substitutional nitrogen impurity (N_O) in an amorphous oxide of In and Zn in the atomic ratio 1:2, O site, originally CN = 4 with r(O–Zn) = 1.88, 1.92, 1.94, 2.12 Å
functional: r²SCAN
remark: a learned potential made the glass; not checked against measurements, and a related check on crystals missed; the RPA puts such levels lower in energy; one site in one model; in a larger cell the conduction band may take its electrons
Ec − ε(+/-): 0.22 eV

interstitial O in amorphous In-Ga-Zn oxide (In:Ga:Zn = 2:3:1), at a site where it rests at charge 0 as a peroxide ion, with O bonded to Ga at 1.93 Å, Ga at 1.96 Å, and O bonded to Ga at 2.00 Å, Ga at 2.07 Å
functional: HSE
remark: a learned potential made the glass; not checked against measurements, and a related check on crystals missed; a single hole may be bound too weakly; one site in one model; includes a lasting rearrangement of the glass
Ec − ε(0/-): 0.30 eV
Ec − ε(-/2-): 1.41 eV
ε(0/-) − Ev: 2.37 eV
ε(-/2-) − Ev: 1.26 eV